Simulation summary

Within r2SCAN+rVV10, adsorption structure of PH3 on unterminated cubic TaN(100), distorted (not dissociated, surface concentration 0.65E14 cm-2) (remark: the thin slab distorts; the surface is metastable, as it has a lower form) is found to have a shortest bond from adsorbate P to surface Ta of 2.58 Å and a largest change in P-H bond length on adsorption of -0.006 Å. Within rev-vdW-DF2, the reaction SiN(CH3)2* → N(CH3)2* + Si* on Ru/Si-terminated CsCl-type RuSi(110) (remark: not checked against measurements) is found to have a reaction energy (each species adsorbed separately) of 1.07 eV. Within HSE06 on r2SCAN geometries, an O atom (bonded to 2 Ga and 1 Zn at 1.83 to 1.98 Å) in a-InGaZnO (In:Ga:Zn = 1:3:2) (pristine structure from quench run 5) (remark: such values missed their lab check; a learned potential made the glass) is found to have a quadrupole coupling C_Q of ¹⁷O of 5.39 MHz. Within optB88-vdW//rev-vdW-DF2, C2H2 adsorbed on Si-terminated IrSi(011) (axes b < a < c) (remark: the same calculation in rev-vdW-DF2 missed its lab check) is found to have an adsorption energy (negative if bound) of -2.11 eV and a formation energy (against CH4(g) and H2(g)) of 2.32 eV. Within binary-encounter-Bethe (BEB) theory on Hartree-Fock orbitals with an ωB97M-V threshold, gaseous CrH (name: chromium monohydride) (remark: not checked against measurements; Hartree-Fock's electronic state may differ from DFT's) is found to have a total electron-impact ionization cross section at 8 eV of 0.0659 Å², a total electron-impact ionization cross section at 10 eV of 0.368 Å², a total electron-impact ionization cross section at 12 eV of 0.894 Å², a total electron-impact ionization cross section at 15 eV of 1.70 Å², a total electron-impact ionization cross section at 20 eV of 2.78 Å² and a total electron-impact ionization cross section at 30 eV of 3.92 Å². A Ga atom (bonded to 4 O; 3.62 Å from the defect) at an O vacancy holding one H (charge -1; as H on metal; the missing O was bonded to 2 In, 1 Ga and 1 Zn; nearest metals Zn at 1.8 Å, Ga at 1.9 Å, In at 2.0 Å, In at 2.6 Å and In at 3.8 Å) in low-density amorphous InGaZnO4 (5.24 g/cm³) was studied in DFT (r2SCAN) (remark: not checked against measurements; a learned potential made the glass; it may ionize in a larger cell; metals trap two of the electrons, and in HSE06 such forms are almost never as stable as charge +1; without the cell's charged background, about 0.2 eV higher per unit of positive charge; with the core hole its sign may differ), where its initial-state Ga 1s binding-energy shift (relative to its element's mean in the defect-free film) equals 0.17 eV and its initial-state Ga 1s binding-energy shift (relative to the same atom without the defect) equals -0.04 eV. Within scalar-relativistic CCSD(T), the germanium–barium neutral-atom pair in isolation (most stable electronic state found within the spin-unrestricted approach) (remark: unlike r2SCAN's) is found to have a net number of unpaired spins (0.45 Å apart) of 2, a net number of unpaired spins (2.4 Å apart) of 0.00 and a net number of unpaired spins (2.6 Å apart) of 4. Within RPBE, Si at the Σ5 (310)[001] symmetric tilt grain boundary in fcc Rh (one solute atom per 0.91 nm²) (remark: only its sign in r2SCAN was checked against measurements) is found to have a Rice-Wang change in the work of separation per solute atom (negative if embrittling) (solute at its most stable site on either fracture surface) of -0.32 eV. Within rev-vdW-DF2, breakdown of CH3CH(CH2)NC(CH2)NC(CH3)CH3 already adsorbed on Ni/Si-terminated NiSi(111) into CH3CH(CH2)NC(CH2)N* and CH3CCH3* is found to have a N-C distance in the transition state (breaking bond) of 2.57 Å, a magnitude of the transition state's imaginary frequency (rigid slab) of 132 cm-1, a net Bader charge on the adsorbate in the transition state of -3.09 e and a zero-point correction to the forward barrier of -0.13 eV. the gas-phase DEA channel PtBr2(CO) + e⁻ → PtBr2⁻ + CO was studied in CCSD(T)//ωB97X-D3(BJ) (remark: not checked against measurements), where its thermochemical threshold energy at 0 K equals -2.01 eV. Hf-site Ir (Ir_Hf) in monoclinic HfO2 (ground-state configuration in each charge state) was studied in DFT (r2SCAN) (remark: the supercell may bias an open shell's anisotropy; not checked against measurements), where its lowest principal value of the elastic dipole (positive if it expands the crystal) (charge 0) equals -7.8 eV, its middle principal value of the elastic dipole (positive if it expands the crystal) (charge 0) equals -0.8 eV and its highest principal value of the elastic dipole (positive if it expands the crystal) (charge 0) equals 1.6 eV. the bimolecular gas-phase addition step CH3OH + MoOCl4 → Mo(CH3O)(OH)Cl4 was studied in ωB97X-D3(BJ), where its H-O distance (broken bond, in the product) equals 4.13 Å, its H-O Mayer bond order (broken bond, in the product) equals 0.00, its Mo-O distance (new bond in the product) equals 1.79 Å, its Mo-O Mayer bond order (new bond in the product) equals 1.21, its H-O distance (new bond in the product) equals 0.97 Å and its H-O Mayer bond order (new bond in the product) equals 0.93.